Computed values

compound  functional  unrelaxed separation energy per unit area [J m⁻²]  vertical distance between the monolayer and the surface [Å]  WF of the contact [eV]  VL shift on addition of the two-dimensional layer [eV]
1L-WSi2N4 on a VS2 electrode  r²SCAN+rVV10  0.320  3.28  5.78  -0.583